- SiO2 on Si3N4 (model 2), N dangling bond (backed by two Si) (charge 0; spin moment 1 μB; 1.2 Å into the amorphous Si3N4 from the interface; nearest its centre are N at 0.0 Å, Si at 1.7 Å and Si at 1.8 Å) in a stack: PBEsol on HSE06 geometries (remark: atoms' shifts narrowly missed their lab check; one small model of the interface) initial-state N 1s binding energy shift due to the defect, for a single atom 0.0 Å from the defect centre 0.06 eV, initial-state Si 2p binding energy shift due to the defect, for a single atom 1.7 Å from the defect centre 0.03 eV, initial-state Si 2p binding energy shift due to the defect, for a single atom 1.8 Å from the defect centre 0.03 eV, initial-state N 1s binding energy shift due to the defect, for a single atom 2.4 Å from the defect centre 1.05 eV, change in N 1s binding energy on introducing the defect (initial-state model, 2-atom average at 3.0 Å from the defect centre) 0.12 eV, initial-state N 1s binding energy shift due to the defect, for a single atom 3.1 Å from the defect centre 0.12 eV
- Al0.25Ga0.75N/GaN(0001) with the Al0.25Ga0.75N coherently strained to the substrate, interstitial H (charge +1; 5.4 Å into the Al0.25Ga0.75N from the interface at the Ga face (0001) of GaN; nearest its centre are H at 0.0 Å, N at 1.0 Å and Ga at 1.9 Å) in a stack: PBEsol on HSE06 geometries (remark: atoms' shifts narrowly missed their lab check; one small model of the interface; the alloy is an ordered stand-in) initial-state N 1s binding energy shift due to the defect, for a single atom 1.0 Å from the defect centre 0.74 eV, initial-state Ga 2p binding energy shift due to the defect, for a single atom 1.9 Å from the defect centre 1.17 eV, change in Ga 2p binding energy on introducing the defect (initial-state model, 2-atom average at 2.4 Å from the defect centre) 0.36 eV, initial-state Al 2p binding energy shift due to the defect, for a single atom 2.4 Å from the defect centre 0.33 eV, change in N 1s binding energy on introducing the defect (initial-state model, 2-atom average at 2.6 Å from the defect centre) 0.59 eV, initial-state N 1s binding energy shift due to the defect, for a single atom 2.7 Å from the defect centre 0.58 eV
- Si3N4 on the polar faces of Al0.25Ga0.75N, Si dangling bond (backed by three N) (charge -1; 1.0 Å into the amorphous Si3N4 from the interface at the N face (000-1) of Al0.25Ga0.75N; nearest its centre are Si at 0.0 Å, N at 1.9 Å and N at 1.9 Å) in a stack: PBEsol on HSE06 geometries (remark: atoms' shifts narrowly missed their lab check; one small model of the interface) initial-state N 1s BE shift due to the defect for the atom with the lower of 2 distinct values 3.5 Å from its center -0.41 eV, defect-induced initial-state N 1s binding-energy shift for one atom 3.5 Å from the defect center (higher-valued of 2 site types at that distance) -0.33 eV, initial-state Si 2p binding energy shift due to the defect, for a single atom 3.5 Å from the defect centre -0.29 eV
- monoclinic HfO2(010) between TiN(001) electrodes, H on O's site (1.8 Å into the monoclinic HfO2(010) from the electrode's outer plane; nearest its centre are H at 0.0 Å, Ti at 1.9 Å and Hf at 1.9 Å) in a stack: PBEsol on r2SCAN geometries (remark: atoms' shifts narrowly missed their lab check; one small model of the interface; the stack has a lower, rebuilt form) defect-induced N 1s core-level binding energy shift (initial-state approximation, mean of 2 atoms at 2.6 Å from the defect centre, lower-valued of 2 groups there) 0.02 eV, defect-induced initial-state N 1s binding-energy shift for one atom 2.6 Å from the defect center (higher-valued of 2 site types at that distance) 0.16 eV, initial-state O 1s binding energy shift due to the defect, for a single atom 2.8 Å from the defect centre 0.26 eV, initial-state Hf 4f binding energy shift due to the defect, for a single atom 2.9 Å from the defect centre -0.14 eV, initial-state N 1s binding energy shift due to the defect, for a single atom 3.0 Å from the defect centre 0.09 eV, initial-state O 1s binding energy shift due to the defect, for a single atom 3.1 Å from the defect centre 0.19 eV
- Al2O3-covered GaN(0001), O vacancy (charge 0; 0.8 Å into the amorphous Al2O3 from the interface at the Ga face (0001) of GaN; nearest its centre are Al at 1.5 Å, Ga at 1.6 Å and Al at 2.1 Å) in a stack: PBEsol on HSE06 geometries (remark: atoms' shifts narrowly missed their lab check; one small model of the interface; the glass has partly ordered) initial-state N 1s BE shift due to the defect for the atom with the lower of 2 distinct values 2.9 Å from its center -0.19 eV, defect-induced initial-state N 1s binding-energy shift for one atom 2.9 Å from the defect center (higher-valued of 2 site types at that distance) -0.08 eV, defect-induced O 1s core-level binding energy shift (initial-state approximation, mean of 2 atoms at 2.9 Å from the defect centre, lower-valued of 2 groups there) 0.07 eV, defect-induced initial-state O 1s binding-energy shift for one atom 2.9 Å from the defect center (higher-valued of 2 site types at that distance) 0.12 eV, initial-state N 1s binding energy shift due to the defect, for a single atom 3.2 Å from the defect centre -0.25 eV, initial-state Ga 2p binding energy shift due to the defect, for a single atom 3.2 Å from the defect centre 0.03 eV
- SiO2/4H-SiC(11-20) system with nitrogen incorporation, Si dangling bond (backed by two C and one N) (charge 0; spin moment 1 μB; 0.7 Å into the 4H-SiC from the interface; nearest its centre are Si at 0.0 Å, N at 1.8 Å and C at 1.9 Å) in a stack: PBEsol on HSE06 geometries (remark: atoms' shifts narrowly missed their lab check; one small model of the interface) initial-state N 1s binding energy shift due to the defect, for a single atom 3.4 Å from the defect centre 0.00 eV, initial-state O 1s binding energy shift due to the defect, for a single atom 3.5 Å from the defect centre -0.01 eV, change in C 1s binding energy on introducing the defect (initial-state model, 2-atom average at 3.5 Å from the defect centre) 0.01 eV, initial-state C 1s binding energy shift due to the defect, for a single atom 3.6 Å from the defect centre 0.02 eV
- Si3N4 on (001)-oriented Si, N vacancy (charge -1; 3.3 Å into the amorphous Si3N4 from the interface; nearest its centre are Si at 1.4 Å, Si at 1.6 Å and N at 2.3 Å) in a stack: PBEsol on HSE06 geometries (remark: atoms' shifts narrowly missed their lab check; one small model of the interface) initial-state N 1s binding energy shift due to the defect, for a single atom 2.6 Å from the defect centre 0.00 eV, initial-state N 1s binding energy shift due to the defect, for a single atom 2.8 Å from the defect centre -0.24 eV, initial-state N 1s binding energy shift due to the defect, for a single atom 2.9 Å from the defect centre -0.26 eV, initial-state N 1s BE shift due to the defect for the atom with the lower of 2 distinct values 3.0 Å from its center -0.47 eV, defect-induced initial-state N 1s binding-energy shift for one atom 3.0 Å from the defect center (higher-valued of 2 site types at that distance) -0.38 eV, initial-state Si 2p binding energy shift due to the defect, for a single atom 3.3 Å from the defect centre -0.27 eV
- SiO2/GaN structure with polar interfaces, N vacancy (charge -1; 5.9 Å into the GaN from the interface at the N face (000-1) of GaN; nearest its centre are Ga at 1.8 Å, Ga at 1.8 Å and Ga at 1.8 Å) in a stack: PBEsol on HSE06 geometries (remark: atoms' shifts narrowly missed their lab check; one small model of the interface) defect-induced N 1s core-level binding energy shift (initial-state approximation, mean of 2 atoms at 3.2 Å from the defect centre, lower-valued of 2 groups there) -0.46 eV, defect-induced initial-state N 1s binding-energy shift for one atom 3.2 Å from the defect center (higher-valued of 2 site types at that distance) -0.41 eV, change in N 1s binding energy on introducing the defect (initial-state model, 3-atom average at 3.3 Å from the defect centre) -0.48 eV, initial-state Ga 2p binding energy shift due to the defect, for a single atom 3.3 Å from the defect centre -0.38 eV, initial-state N 1s binding energy shift due to the defect, for a single atom 3.4 Å from the defect centre -0.63 eV
- monoclinic ZrO2(010) between TiN(001) electrodes with 5.5 more O per nm², Ti vacancy (in the electrode's outer plane; nearest its centre are Ti at 1.7 Å, O at 2.0 Å and N at 2.2 Å) in a stack: PBEsol on r2SCAN geometries (remark: atoms' shifts narrowly missed their lab check; one small model of the interface; includes a wider rearrangement of the stack; atoms move off their sites) defect-induced initial-state N 1s binding-energy shift for one atom 2.4 Å from the defect center (higher-valued of 2 site types at that distance) -0.26 eV, initial-state Ti 2p binding energy shift due to the defect, for a single atom 2.8 Å from the defect centre 0.13 eV, initial-state Ti 2p binding energy shift due to the defect, for a single atom 3.0 Å from the defect centre 0.19 eV, initial-state Ti 2p BE shift due to the defect for the atom with the lower of 2 distinct values 3.1 Å from its center -0.16 eV, mean initial-state Ti 2p core-level shift (CLS) in binding energy due to the defect for 3 atoms at 3.1 Å from its centre (higher in value of 2 inequivalent sets there) 0.01 eV, initial-state Ti 2p binding energy shift due to the defect, for a single atom 3.2 Å from the defect centre -0.25 eV
- amorphous HfO2 and amorphous SiO2 between TiN(001) electrodes with 1.7 more O per nm², interstitial O (2.0 Å into the amorphous HfO2 from the electrode's outer plane; nearest its centre are O at 0.0 Å, Ti at 2.0 Å and Hf at 2.1 Å) in a stack: PBEsol on r2SCAN geometries (remark: atoms' shifts narrowly missed their lab check; one small model of the interface; includes a wider rearrangement of the stack; atoms move off their sites) initial-state N 1s binding energy shift due to the defect, for a single atom 3.2 Å from the defect centre -0.06 eV, initial-state Ti 2p binding energy shift due to the defect, for a single atom 3.4 Å from the defect centre 0.05 eV, initial-state O 1s binding energy shift due to the defect, for a single atom 3.4 Å from the defect centre -0.12 eV, initial-state Ti 2p binding energy shift due to the defect, for a single atom 3.5 Å from the defect centre 0.03 eV
- Si4O5N2 on Si(001), interstitial H (charge +1; at the interface; nearest its centre are H at 0.0 Å, N at 1.0 Å and O at 1.7 Å) in a stack: PBEsol on HSE06 geometries (remark: atoms' shifts narrowly missed their lab check; one small model of the interface) initial-state N 1s binding energy shift due to the defect, for a single atom 2.8 Å from the defect centre 0.67 eV, initial-state O 1s binding energy shift due to the defect, for a single atom 2.8 Å from the defect centre 0.70 eV, initial-state Si 2p binding energy shift due to the defect, for a single atom 2.9 Å from the defect centre 0.46 eV, initial-state Si 2p binding energy shift due to the defect, for a single atom 3.1 Å from the defect centre 0.44 eV, initial-state O 1s binding energy shift due to the defect, for a single atom 3.1 Å from the defect centre 0.57 eV, initial-state Si 2p binding energy shift due to the defect, for a single atom 3.2 Å from the defect centre 0.58 eV